DFT results

Crystal	Case	Theory	Remark	Result
vacuum-separated Hf0.5Zr0.5O2 (011) slab containing 8 cation planes and constructed from the non-centrosymmetric orthorhombic structure (space group Pca2_1)	P ∥ c, alternating Hf/Zr planes, ε_biaxial = -3%, clean	r2SCAN+rVV10	this method missed its lab check; it may have no barrier to the lower form; only metastable	deviation of the cation interplanar spacing d_1,2 from its bulk value (planes indexed from the surface with positive polarization charge) 4.6 %; deviation of the cation interplanar spacing d_2,3 from its bulk value (planes indexed from the surface with positive polarization charge) -1.8 %; deviation of the cation interplanar spacing d_3,4 from its bulk value (planes indexed from the surface with positive polarization charge) -1.6 %; deviation of the cation interplanar spacing d_4,5 from its bulk value (planes indexed from the surface with positive polarization charge) 2.1 %; deviation of the cation interplanar spacing d_5,6 from its bulk value (planes indexed from the surface with positive polarization charge) -2.6 %; deviation of the cation interplanar spacing d_6,7 from its bulk value (planes indexed from the surface with positive polarization charge) 8.3 %
freestanding ZrO2 membrane with (101) faces and 5 cation layers, derived from the tetragonal P42/nmc polymorph	Miller indices refer to a 3.6 × 3.6 × 5.2 Å cell, 4 O per 45 Å² cell on each surface replaced by 2 F each	r2SCAN+rVV10	not checked against measurements; it may have no barrier to the lower form; only metastable	(d_1,2 − d_bulk)/d_bulk for cation planes numbered from the surface (mean over both sides of the slab) 4.8 %; (d_2,3 − d_bulk)/d_bulk for cation planes numbered from the surface (mean over both sides of the slab) 0.9 %